DFT results

Experimentally, unstrained CuScO2 (phase not stated) has a band gap of 3.5 eV. With DFT-PBEsol, we obtain for CuScO2 [#160] (using the CuGaO2 cell parameters) a calculated bandgap energy of 0.00 eV.